Q: What does r2SCAN+rVV10 give for Sr₃Au₄Bi₂ (space group No. 12)?
A: The unscreened plasma energy of free electrons is 3.09 eV, the least unscreened plasma energy over polarisations is 0.62 eV, the lowest plasmon is 10.78 eV, the sunlight absorbed by an opaque piece is 51 %, the daylight through a 10 nm film is 21 % and the width of hyperbolic range is 0.40 eV.